With r²SCAN+rVV10, we obtain for the band of the skeletal bend at CH bonded to two C and Hf (the lower in wavenumber of 2 such; 2 modes per cell) at the reacting site before the step O-Hf(C5H5)(NMe2)(OH)* + H2O → O-Hf(C5H5)(OH)2* + HNMe2 (earlier: HfCp(NMe2)3 binds at O-H and loses NMe2 as HNMe2, then H2O replaces the grafted group's NMe2 with OH, releasing HNMe2) on hydroxylated (101) face of α-cristobalite SiO2 with 4.9 OH nm⁻² present as single silanols (1.6 nm² cell) a weight of the assigned motion in the band of 78 %.